First-principles data

NiPtGa6 in C2/m / r²SCAN / NN Ni–Ga separation 2.38 Å / NN Pt–Ga separation 2.51 Å
RbLaBeSe3 in Cmcm / r2SCAN+rVV10 / NN Be–Se separation 2.21 Å / NN La–Se separation 2.95 Å / NN Rb–Se separation 3.46 Å